First-principles data

Ba2LaPaAs4 (#10); r2SCAN+rVV10; density-of-states mass of conduction electrons: 0.55 m_0; effective conduction band density of states (300 K): 1e+19 per cm³; spacing of the two lowest CBs: 0.07 eV; hole effective mass mp*: 0.44 m_0; density-of-states mass md* for holes: 0.46 m_0; effective valence band density of states (300 K): 7.7e+18 per cm³
CaMnIn5 (#123); r2SCAN meta-GGA; formation energy per atom: -0.26 eV per atom
SrPt3P (#63); r2SCAN meta-GGA; volume-normalised absorption cross-section of a small spherical particle in water over 400–700 nm: 16 μm²/μm³; volume-normalised absorption cross-section of a small spherical particle in water over 700–1350 nm: 5.4 μm²/μm³
Cs2TaSI5 (I4mm); r2SCAN+rVV10 shifted to the HSE06 gap; calculated offset of the absorption onset above the band gap: 0.43 eV; photon energy at which the direct absorption coefficient reaches 10 μm⁻¹: 2.65 eV; absorption coefficient at 589 nm from direct transitions: 0.71 per μm; ideal solar cell efficiency for a 0.5 μm thick absorber with direct absorption only: 16.8 %